DFT results

Calculations on interstitial H in amorphous In-Ga-Zn oxide (In:Ga:Zn = 2:3:1) (charge -1, as a hydroxyl whose O is bonded to Ga at 1.84 Å, In at 2.13 Å, with the next O 1.49 Å from H) with r²SCAN (remark: a learned potential made the glass; this method's wavenumbers just missed their lab check) yield a harmonic vibrational frequency of the O-H stretch of 2515 cm⁻¹, an oxygen–hydrogen bond length of 1.029 Å and a net charge on H by Bader partitioning of 0.62 e.

Calculations on the aqueous cleavage of the Si-Ge bond of Si(GeH3)2(OH)-GeH3 (a cluster model of SiGe) by HF (3 further explicit waters, etchant at 1 mol/L, associative path) with ωB97M-V/SMD//B3LYP-D4 (remark: this method missed its lab check; in ωB97M-V/SMD it lies below a neighboring minimum, so is no barrier from that side) yield a free energy of activation from the separated reactants to the first transition state at 25 °C (Si–F bond formation with 2 hydrogen transfers) of 57.4 kJ mol⁻¹ and a ΔG(separated reactants → TS3) at 25 °C with 2 H transfers in TS3 of 58.9 kJ mol⁻¹.

With rev-vdW-DF2, we obtain for the splitting of Ta(CO)4* into Ta(CO)3* and CO* on the TaSi2(10-12) surface with silicon as the outermost layer (remark: this method missed its lab check; the surface itself rearranges; the barrier may be too low, as DFT didn't follow the whole path) an intrinsic activation energy of the surface step, from the adsorbed reactant of 0.37 eV.

With RPBE//rev-vdW-DF2, we obtain for the reaction Mo(C6H6)* + O* → Mo(cyclo[CCHCHCHCHCH])* + OH* on Mo(111) an E_a relative to separately adsorbed reactants of 1.60 eV.

Calculations on the second intermediate in the aqueous cleavage of the Si-N bond of Si(NH2)2F-NHSiH3 (a cluster model of silicon nitride) by H3PO4 (1 further explicit water, etchant at 1 mol/L, associative path; at this point: adduct) with ωB97M-V/SMD//B3LYP-D4 yield a Wiberg bond index of the Si–N bond to the leaving group of 0.81, an IAO partial charge of the central Si of 1.85 e, a net atomic charge of the leaving N from IAO population analysis of -1.19 e and a Wiberg bond index of the newly formed Si–O bond of 0.65.

With GGA-PBEsol, we obtain for Mg-substituted polar orthorhombic Hf0.5Zr0.5O2 with Mg on 3.12% of cation sites and 1.56% of the O sites vacant to compensate it ((111) film at +3% biaxial strain, one quasi-random Zr16Hf15MgO63 cell, single domain, axis 1 the long one and 3 along the polarization as counted from fluorite) (remark: not checked against measurements) an elastic modulus C44 of 64 GPa, an elastic modulus C55 of 36 GPa and an elastic modulus C66 of 78 GPa.

Calculations on N(O)–N(O) in c-indium oxide (in its lowest form at each charge) with HSE (remark: not checked against measurements) yield a charge-state transition level (2+/+) referenced to the VBM of 2.51 eV, a ∂(ε(+2/+1) − E_VBM)/∂P of -23 meV/GPa and a ∂(E_CBM − ε(+2/+1))/∂P of 60 meV/GPa.

Calculations on the Si(Sn) defect in tetragonal tin monoxide with HSE (remark: a charge may not be stable; this method missed its lab check) yield a maximum stable charge state, q_max of 2 e.